A Cl-for-C substitution (site 3 of 3) in tantalum niobium carbide (Ta4Nb2C5) in C2/m (20% Cl-doped) was studied in DFT-LDA, where its near-Fermi-level density of states (DOS, window half-width ≈ 0.4 eV) equals 0.448 states/eV per atom.